First-principles data

surface reaction BCl3_ads → BCl2_ads + Cl_ads on single-crystal Ru(0001) | r²SCAN+rVV10//rev-vdW-DF2 (remark: not checked against measurements) | reaction energy with each species adsorbed separately: -1.03 eV
clean (111) surface of copper, reaction Hf(NMe2)4 → C8H23HfN4* + H* (by C-H scission; Hf(NMe2)4 = tetrakis(dimethylamido)hafnium) at a full inhibitor layer of iodoethane (bound by EtI → C2H5* + I*; 2.7 per nm²), 1.48 nm² periodic slab model | r²SCAN+rVV10 (remark: not checked against measurements; a product has no bond to the surface, and might desorb; the inhibitors move aside, over an unknown barrier) | reaction energy from the separated reactants to the adsorbed products: 0.06 eV
7 at.% F-doped silica glass (SiOF) modeled as Si36F8O68, reaction Si-F + HCl → Si-Cl + HF of one molecule with one Si-F bond, local geometry of one 1.58 Å bond selected for an energetically low transition state: target Si 1.58 Å from its F and 1.60, 1.61 and 1.61 Å from its three O, outgoing F linked to 1 Si | r²SCAN+rVV10 (remark: this method missed its lab check on reaction energies; the glass is a bond-switching model) | E(reacted glass) + E(gas-phase by-product) − E(pristine glass) − E(gas-phase reactant): 0.54 eV
model SiOCH: methylated a-SiO2, 2.8 Si-CH3 nm⁻², 1.4 OH nm⁻², reaction tBuCOOH → C5H10O2(CH3)* (in which the surface's Si-C bond parts, with what it took from the surface in brackets; tBuCOOH = pivalic acid), 1.45 nm² periodic slab model | rev-vdW-DF2//r²SCAN+rVV10 (remark: not checked against measurements; one patch of a glass that a learned potential made; the slab may have a lower form) | reaction energy from the separated reactants to the adsorbed products: -0.68 eV
elementary step Nb(CH2)(CH3)2Cl2* + * → Nb(CH3)2Cl2* + CH2* on Si-terminated NbSi2(10-12) | RPBE//rev-vdW-DF2 (remark: this method puts whole depositions too far uphill; a bond is so stretched that an adsorbate may be little more than its pieces; the surface itself rearranges) | reaction energy with each species adsorbed separately: -0.30 eV
fluorinated m-HfO2(-111) with 18.3 F/nm², ligand transfer F* + TiCl4 → Cl* + TiFCl3, which hands Cl to a top Hf atom (originally bonded to 5 F and 3 O), in-plane supercell area: 1.31 nm2 | HSE06-D3(BJ)//r²SCAN+rVV10 (remark: not checked against measurements; the ligand ends on another atom; the starting site has a lower form; the surface is metastable, as it has a lower form) | reaction energy at infinite separation of both reactants and products: 0.01 eV | product desorption energy: 0.48 eV
elementary step SiCl3N(C(CH3)(NCH3))(CH3)* → SiCl3* + Me-amd* over Si-terminated RhSi(011) (structure type MnP, b < a < c setting), Me-amd: N,N'-dimethylacetamidinate | optB88-vdW//rev-vdW-DF2 (remark: not checked against measurements; a lower, chelated state may have been missed) | reaction energy with each species adsorbed separately: -1.12 eV
Pt(111) with 0.9 Cl per nm² on its terrace, etch step *PtCl + *Cl → PtCl2(g) (the Pt is an adatom, and takes Cl from the terrace), 1.07 nm² cell | r²SCAN+rVV10 (remark: not checked against measurements; its electronic state is in doubt) | ΔE_r for forming the adsorbed products, before they desorb: 0.18 eV | reaction energy to the most stable adsorbed product state found: -0.18 eV
the reaction cod* → cyclo[CH2CH2CHCHCH2CHCHCH]* + H* on Rh(211), cod: 1,5-cyclooctadiene | optB88-vdW//rev-vdW-DF2 (remark: not checked against measurements) | reaction energy with each species adsorbed separately: -0.35 eV
amorphous Al2O3 with 7.2 OH/nm², reaction [C6H5N]H* + Mo(NMe2)4 → [C6H5N]Mo(NMe2)3* + HNMe2 (Mo(NMe2)4 = tetrakis(dimethylamido)molybdenum) at a full inhibitor layer of aniline (bound by aniline + OH* → C6H6N* + H2O; 4.5 per nm²), less one molecule per cell,, 1.11 nm² periodic slab model | HSE06-D3(BJ)//r²SCAN+rVV10 (remark: not checked against measurements; one patch of a glass that a learned potential made; the separated products may be too high; the slab has a lower form) | reaction energy including product desorption, relative to the separated reactants: 1.15 eV
a-Si3N4 with 4.3 NH2/nm² and 4.3 NH/nm², etch step (*N)3Si(NH2) + H2O(g) → (*N)3Si(OH) + NH3(g) (H2O replacing NH2), initial d(Si-N) = 1.72, 1.75, 1.77, 1.77 Å at the reacting Si, 1.72 Å bond broken, cell area 1.16 nm² | r²SCAN+rVV10 (remark: not checked against measurements; its edge-sharing tetrahedra may be unusually reactive; one patch of a glass that a learned potential made; one site of one small amorphous model; the surface is metastable, as it has a lower form) | energy of reaction for infinitely separated reactants and products: -0.56 eV | final-state energy relative to the separated reactants (products still adsorbed): -0.81 eV | desorption energy of the gas-phase product: 0.25 eV
clean (110) surface of tungsten, reaction MoO2Cl2 → MoO2Cl2* (between the inhibitors) at a full inhibitor layer of pyridine (bound by pyridine → C5H4N* + ½ H2; 4.7 per nm²), 1.48 nm² periodic slab model | optB88-vdW//r²SCAN+rVV10 (remark: not checked against measurements; the inhibitors move aside, over an unknown barrier) | reaction energy from the separated reactants to the adsorbed products: -0.91 eV
PO* dissociation to O* and P* on the Mo(110) surface | r²SCAN+rVV10//rev-vdW-DF2 (remark: not checked against measurements) | reaction energy with each species adsorbed separately: -1.97 eV
loss of one Br atom from adsorbed MoBr3 to the surface, forming MoBr2* and Br*, on Si-terminated Mo3Si(110) | rev-vdW-DF2 (remark: this method puts whole depositions too far uphill) | reaction energy with each species adsorbed separately: 0.01 eV
glassy Y2Si2O7, reaction Y-O + H2O → Y-OH + H-O of one molecule with one Y-O bond, one 2.32 Å bond, chosen for its low-lying saddle point, between the attacked Y (bonded to 8 O) and the leaving O (bonded to 1 Si and 2 Y, at 100° and 163° to the bond) | PBE0-D3(BJ) on r²SCAN+rVV10 geometries (remark: the same calculation in r2SCAN+rVV10 missed its lab check on reaction energies; a learned potential made the glass; other bonds change too; the search is unsure in glasses with a metal; the attacked bond doesn't fully break) | overall reaction energy from the free gas molecule and guest-free glass to the product (negative if downhill): -1.53 eV
bare Co(0001), etch step CCl4(g) → CCl3 (on 2 Co) + Cl (on 3 Co), where the CCl3 is held only through its Cl, with no bond from its C to the surface (CCl4 breaking its C-Cl bond), 0.84 nm² cell | r²SCAN+rVV10 (remark: not checked against measurements; a far lower form of the product probably exists; a structure isn't fully relaxed) | reaction energy ΔE_r from the isolated reactants to the product: -1.79 eV
H2O_ads + Cl_ads → HCl_ads + OH_ads on the Si termination of hexagonal MoSi2(10-11) | RPBE//rev-vdW-DF2 (remark: not checked against measurements) | reaction energy with each species adsorbed separately: 0.18 eV
pristine TiN(100), reaction SiMe2(NMe2)2 → C6H17N2Si* + H* (by C-H scission, with the H going to the surface's N; SiMe2(NMe2)2 = bis(dimethylamino)dimethylsilane), 1.16 nm² periodic slab model | r²SCAN+rVV10 (remark: not checked against measurements) | reaction energy from the separated reactants to the adsorbed products: -0.26 eV
otherwise H-covered Si(001)-2×1, reaction BH3(g) → BH2* + H* (dissociative adsorption; BH2 goes to the Ge atom and H to the Si atom) at the two atoms of one dimer (bare Si and bare Ge), 2.36 nm² cell | RPBE//r²SCAN+rVV10 (remark: not checked against measurements; other bonds change too) | overall reaction energy, from the separated reactants to the product: -1.60 eV
the reaction CH3CH* → CH3C* + H* on Ir(111) | rev-vdW-DF2 (remark: not checked against measurements) | reaction energy with each species adsorbed separately: -0.97 eV
amorphous TiO2 with 4.1 OH/nm², reaction TiCl4 → TiCl3* + Cl*, 1.46 nm² periodic slab model | rev-vdW-DF2//r²SCAN+rVV10 (remark: not checked against measurements; one patch of a glass that a learned potential made) | reaction energy from the separated reactants to the adsorbed products: -0.83 eV
decomposition of adsorbed AlH(CH3)2 to adsorbed AlH(CH3) and adsorbed CH3 on Al/Ni-terminated NiAl(110) | rev-vdW-DF2 (remark: this method puts whole depositions too far uphill) | reaction energy with each species adsorbed separately: 0.28 eV
reaction between an adsorbed hydrogen atom and adsorbed Ti(CH3CH(CH2)CH3)Br3 yielding surface-bound TiBr3 and CH3CH(CH3)CH3 on the aluminum-terminated Al3Ti(110) surface | RPBE//rev-vdW-DF2 (remark: this method puts whole depositions too far uphill; the program warned about an electronic state) | reaction energy with each species adsorbed separately: -1.04 eV
reaction Rh(CH3CH(CH2)CH3)F* → RhF* + CH3CH(CH2)CH3* on Al/Rh-terminated RhAl(110) | optB88-vdW//rev-vdW-DF2 (remark: this method puts whole depositions too far uphill) | reaction energy with each species adsorbed separately: 0.69 eV
the reaction SiH2Cl* → SiH2* + Cl* on Si-terminated tetragonal WSi2(112) | optB88-vdW//rev-vdW-DF2 (remark: not checked against measurements) | reaction energy with each species adsorbed separately: -0.44 eV
Si(110), with one H on each top Si atom, reaction SiH3Me → SiH2Me* + H* (opening one of the surface's Si-Si bonds; SiH3Me = methylsilane), 1.25 nm² cell | rev-vdW-DF2//r²SCAN+rVV10 (remark: not checked against measurements) | reaction energy from the separated reactants to the adsorbed products: 0.83 eV
SiClI3* → SiI3* + Cl* on the Si-terminated C54-TiSi2(111) surface | optB88-vdW//rev-vdW-DF2 (remark: not checked against measurements) | reaction energy with each species adsorbed separately: -0.89 eV
surface dissociation step AlClF2* + * → AlClF* + F* on Al/Ir-terminated IrAl(110) | rev-vdW-DF2 (remark: this method puts whole depositions too far uphill) | reaction energy with each species adsorbed separately: 0.66 eV
CH3CH* → CH3* + CH* on the Si-terminated HfSi(210) surface (b < c < a) | r²SCAN+rVV10//rev-vdW-DF2 (remark: not checked against measurements) | reaction energy with each species adsorbed separately: 0.54 eV
glassy InGaZnO4, reaction Ga-O + H2 → Ga-H + H-O of one molecule with one Ga-O bond, lowest-lying among such bonds considered | r²SCAN on r²SCAN+rVV10 geometries (remark: the same calculation in r2SCAN+rVV10 missed its lab check on reaction energies; a learned potential made the glass; the search is unsure in glasses with a metal; reducing the cations instead may be far more favourable) | overall reaction energy from the free gas molecule and guest-free glass to the product (negative if downhill): -0.04 eV
wurtzite CoO(0001) with 5.7 bridging OH per nm² (a model of cobalt's native oxide), reaction C5H7O2* + H2O → Hacac + OH* at a full inhibitor layer of acetylacetone (enol) (bound by Hacac + OH* → C5H7O2* + H2O; 2.8 per nm²), 1.40 nm² cell | rev-vdW-DF2//r²SCAN+rVV10 (remark: r2SCAN+rVV10 missed its lab check on layers' densities and losses; this method nearly closes the oxide's gap) | reaction energy from the separated reactants to the adsorbed products: 0.47 eV | reaction energy including product desorption, relative to the separated reactants: 0.83 eV | annealed-surface reaction energy, separated reactants to separated products: 0.68 eV | desorption energy of the gaseous by-product: 0.36 eV
reaction Pt(MeCp)* → Pt(cyclo[C(CH2)CHCHCHCH])* + H* on Si-terminated PtSi(011) (axes b < a < c) | rev-vdW-DF2 (remark: this method puts whole depositions too far uphill) | reaction energy with each species adsorbed separately: -0.85 eV